DFT results

β-indium monoselenide by PET-OMAD-S+D3(BJ) (machine-learned potential) => lowest zone-center optical phonon frequency (negative if imaginary) 14.30 cm⁻¹
w-aluminum nitride, +3.6% [0001]/[1-100] shear strain by RPBE+D4 => lowest zone-center optical phonon frequency (negative if imaginary) 233.0 cm⁻¹, mean electronic dielectric constant ε_∞ 4.477 [experiment: unstrained AlN (P63mc): electronic permittivity 4.6]
tetragonal Li2BaGa2 (I4/mmm) by PBEsol => lowest zone-center optical phonon frequency (negative if imaginary) 81.94 cm⁻¹
triclinic LiGaMo2O8 (P-1) by r2SCAN => lowest zone-center optical phonon frequency (negative if imaginary) 70.70 cm⁻¹, mean electronic dielectric constant ε_∞ 3.538, isotropically averaged refractive index n(λ → ∞) 1.881
lonsdaleite germanium, uniaxial ε_[11-20] = -2.25%, ε_⊥ = 0 by Tersoff (force field) => lowest zone-center optical phonon frequency (negative if imaginary) 112.0 cm⁻¹
rhombohedral In2Ga2AlSb5 (R3m) by PBE => lowest zone-center optical phonon frequency (negative if imaginary) 27.10 cm⁻¹
Si2N2O (Cmc21), at 8 GPa by PBEsol => lowest zone-center optical phonon frequency (negative if imaginary) 207.3 cm⁻¹
Cs2PdC2 (P-3m1) by PBE => lowest zone-center optical phonon frequency (negative if imaginary) 25.49 cm⁻¹
tetragonal calcium diazenide (CaN2) (I4/mmm) by rev-vdW-DF2 => lowest zone-center optical phonon frequency (negative if imaginary) 277.1 cm⁻¹
2H-aluminum phosphide by PBE => lowest zone-center optical phonon frequency (negative if imaginary) 105.3 cm⁻¹
rhombohedral CdHgSTe (R3m), (0001)-plane biaxial strain: -1.5% by PET-OMAD-S (machine-learned potential) => lowest zone-center optical phonon frequency (negative if imaginary) 24.34 cm⁻¹
Ta3W2C5 (C2/m) by PET-OMat-S (machine-learned potential) => lowest zone-center optical phonon frequency (negative if imaginary) -31.24 cm⁻¹
rhombohedral CdZn4SSe4 (R3m) by PBE => lowest zone-center optical phonon frequency (negative if imaginary) 30.04 cm⁻¹
hexagonal WSSe (P-6m2), (0001)-plane biaxial strain: -2.4% by GFN1-xTB (tight binding) => lowest zone-center optical phonon frequency (negative if imaginary) 17.58 cm⁻¹
hexagonal Ti4ZnGeC2 (P-6m2) by PET-MAD-S 1.6 (machine-learned potential) => lowest zone-center optical phonon frequency (negative if imaginary) 90.85 cm⁻¹
AlH3 (R-3c), -2% uniaxial strain along [0001] by PET-OMAD-S (machine-learned potential) => lowest zone-center optical phonon frequency (negative if imaginary) 290.6 cm⁻¹
tetragonal K2TaNbO6 (P4/mmm), +3.6% [100]/[001] shear strain by PBEsol => lowest zone-center optical phonon frequency (negative if imaginary) -173.9 cm⁻¹, mean electronic dielectric constant ε_∞ 6.034, isotropically averaged refractive index n(λ → ∞) 2.456 [experiment: KTa0.5Nb0.5O3 (alloy): refractive index 2.275 (film, at 488 nm)]
cubic VFeBi (F-43m) by PET-OMat-S (machine-learned potential) => lowest zone-center optical phonon frequency (negative if imaginary) 180.7 cm⁻¹
orthorhombic AgHg2GaS4 (Pmn21) by SevenNet-l3i5 (machine-learned potential) => lowest zone-center optical phonon frequency (negative if imaginary) 24.03 cm⁻¹
BiAgO2 (P63/mmc) by PBE => lowest zone-center optical phonon frequency (negative if imaginary) 17.95 cm⁻¹, mean electronic dielectric constant ε_∞ 6.441, isotropically averaged refractive index n(λ → ∞) 2.538
CaMg2Bi2 (P-3m1), +1% biaxial strain in the (0001) plane by PBEsol => lowest zone-center optical phonon frequency (negative if imaginary) 56.42 cm⁻¹
monoclinic V2NbMoO8 (Pm) by PET-OMat-S (machine-learned potential) (remark: doubtful: it relaxed to a cell whose proportions differ from the given one's by over 8%) => lowest zone-center optical phonon frequency (negative if imaginary) -253.7 cm⁻¹
PtTe, sheet by r2SCAN => lowest zone-center optical phonon frequency (negative if imaginary) 86.80 cm⁻¹
NaCl-type indium monotelluride, (001)-plane biaxial strain: +0.5% by LDA => lowest zone-center optical phonon frequency (negative if imaginary) 87.21 cm⁻¹
rock-salt LiCl (Fm-3m), +1.6% uniaxial strain along [001] by PBEsol => lowest zone-center optical phonon frequency (negative if imaginary) 170.2 cm⁻¹, mean electronic dielectric constant ε_∞ 3.070, isotropically averaged refractive index n(λ → ∞) 1.752, birefringence (n_e − n_o) 0.003 [experiment: unstrained LiCl (NaCl structure, Fm-3m): electronic permittivity 2.75 (290 K); unstrained LiCl (rocksalt, Fm-3m): refractive index 1.66 (single crystal)]
half-Heusler magnesium silver antimonide, (001)-plane biaxial strain: +1.2% by MACE-MPA-0 (machine-learned potential) => lowest zone-center optical phonon frequency (negative if imaginary) 107.0 cm⁻¹
TiNiAl2 (I4/mmm), +1.5% uniaxial strain along [001] by PBE => lowest zone-center optical phonon frequency (negative if imaginary) 141.3 cm⁻¹
trigonal Ta2NbC3 (P-3m1) by MACE-MPA-0 (machine-learned potential) => lowest zone-center optical phonon frequency (negative if imaginary) 89.76 cm⁻¹
germanium monoxide (GeO), sheet, keeping the NiO lattice by PBEsol (remark: doubtful) => lowest zone-center optical phonon frequency (negative if imaginary) -106.7 cm⁻¹
monoclinic HfTiS2Se2 (C2), keeping the HfSnS2Se2 lattice by PBEsol => lowest zone-center optical phonon frequency (negative if imaginary) 42.40 cm⁻¹, mean electronic dielectric constant ε_∞ 6.561, isotropically averaged refractive index n(λ → ∞) 2.562
HgTe (F-43m), -1.6% uniaxial strain along [110] by Stillinger-Weber (force field) => lowest zone-center optical phonon frequency (negative if imaginary) 171.1 cm⁻¹
orthorhombic zirconium germanate (ZrGeO4) (Cmmm), keeping the TiGeO4 lattice by PBEsol => lowest zone-center optical phonon frequency (negative if imaginary) -114.0 cm⁻¹, mean electronic dielectric constant ε_∞ 4.686, isotropically averaged refractive index n(λ → ∞) 2.165